{"compound": "monoclinic As4OSSe4", "space_group": "Cm, No. 8", "method": "MACE-MPA-0+D3(BJ) (machine-learned potential)", "remark": "doubtful: the cell and its end members may not have kept one structure", "energy of mixing from As2SSe2 and As2OSe2 in the C2/m structure [meV/atom]": 19.75}